DFT results

zinc-blende BN, complex formed by an O dopant on a N site and a vacancy on the B sublattice (O_N–V_B), charge 0, spin 1, about C3v symmetry, nucleus: B with 4 N at 1.56 Å, 2.89 Å from the atom with the most spin, mean of 3 alike by r²SCAN on HSE06 geometries (remark: in a test radical the isotropic part was over 25% off the all-electron value) => isotropic ¹¹B hyperfine coupling a -1.39 MHz, axial ¹¹B hyperfine coupling b (A∥ = a + 2b) 0.37 MHz